DFT results

* SrMn(PO4)2 (space group P-1): r²SCAN+U shifted to the HSE06 gap calculated onset above band gap 0.24 eV, onset of direct absorption at 10 per μm 3.14 eV, direct absorption at 589 nm 0.00 per μm, efficiency of an ideal solar cell 0.5 μm thick by direct absorption 14.9 %